Computed values

| Compound | System | Functional | Remark | Potential energy U, with U = 0 for the slab at rest and the projectile infinitely far away [eV] |
|---|---|---|---|---|
| m-HfO2(-111) fluorinated to 18.3 F atoms/nm² | one impact of a neutral 25 eV Kr atom, incident along the normal, aimed at a point 0.1 Å from the highest Hf atom, on a line that passes 0.54 Å from F 1.8 Å above the top and 0.10 Å from Hf at the top, slab at 0 K, at the moment of the greatest force on the projectile | RPBE on r2SCAN geometries | not checked against measurements; one trajectory, not a mean | 7.07 |